Computed values

With PBE, we obtain for SrAsFeMnO₆ (R3, no. 146) a computed band gap of 0.78 eV.
Calculations on Zn3Bi2S2Cl8 (C2/m) with HSE06@PBE (remark: doubtful: the step to a band edge, which was taken from another method's bands, may not hold here) yield a computed band gap of 3.69 eV.